{"formula": "the gas-phase protolysis MoO2Br2 + CH3C(O)OH → MoO2(CH3C(O)O)Br + HBr", "xc": "transition-state theory with Eckart tunneling on CCSD(T)//ωB97X-D3(BJ)", "remark": "the same calculation in ωB97M-V missed its lab check on rates; its basis overbinds saddles with such heavy atoms, so the barrier is probably too low", "log10 of the high-pressure-limit rate constant (cm³ molecule⁻¹ s⁻¹) at 100 °C": -19.6, "log10 of the high-pressure-limit rate constant (cm³ molecule⁻¹ s⁻¹) at 200 °C": -18.7, "log10 of the high-pressure-limit rate constant (cm³ molecule⁻¹ s⁻¹) at 300 °C": -18.0, "log10 of the high-pressure-limit rate constant (cm³ molecule⁻¹ s⁻¹) at 400 °C": -17.5}
{"formula": "wurtzite GaN", "sg": "P63mc", "case": "As on N's site next to Li on Ga's site, charge -1, spin 1/2, about C3v symmetry, nucleus: As with 3 Ga at 2.30 Å and 1 Li at 2.39 Å, part of the defect and with the most spin", "xc": "PBEsol on HSE06 geometries", "remark": "the isotropic part lacks core polarization; in a test radical the isotropic part was over 25% off the all-electron value", "⁷⁵As isotropic hyperfine coupling constant a_iso [MHz]": 562, "⁷⁵As anisotropic hyperfine constant b (A∥ = a + 2b) [MHz]": 151}